| formula | space group | method | energy of mixing from Cu2ZnGeS2Te2 and Cu2ZnSiS2Te2 in the Fmm2 structure [meV/atom] |
|---|---|---|---|
| Cu$_4$Zn$_2$SiGeS$_4$Te$_4$ | Amm2, no. 38 | r2SCAN meta-GGA | 0.829 |